At the DFT (r2SCAN) level, IrCo5Al2 (Amm2) shows a net magnetic moment of 1.05 μB per atom. According to DFT (r2SCAN), Ag7Cd (Fm-3m) has a density of states within about 0.2 eV of the Fermi level of 0.281 states/eV per atom and an elastic constant C12 of 94.12 GPa.